{"compound": "alpha-quartz SiO2", "space_group": "#154", "system": "Os_Si center, charge +1, spin 1/2, about C2 symmetry, nucleus: O with 1 Si at 1.67 Å and 1 Os at 1.83 Å, 1.83 Å from the atom with the most spin, mean of 2 alike", "method": "r²SCAN on HSE06 geometries", "remark": "in a test radical the isotropic part was over 25% off the all-electron value", "isotropic ¹⁷O hyperfine coupling a [MHz]": -13.7, "axial ¹⁷O hyperfine coupling b (A∥ = a + 2b) [MHz]": -17.9}
{"compound": "monoclinic HfO2", "system": "Au_Hf center, charge 0, spin 1/2, about C1 symmetry, nucleus: O with 3 Hf at 2.07 to 2.15 Å, 2.7 Å from the atom with the most spin", "method": "HSE06", "remark": "this charge is never the stable one", "isotropic ¹⁷O hyperfine coupling a [MHz]": -3.04, "axial ¹⁷O hyperfine coupling b (A∥ = a + 2b) [MHz]": -3.77, "quadrupole coupling eQVzz/h of ¹⁷O [MHz]": 1.15, "field-gradient asymmetry η": 0.48, "net spin on the atom (in its Voronoi cell) [electrons]": 0.019, "net s spin on the atom (in its PAW sphere) [electrons]": 0.001}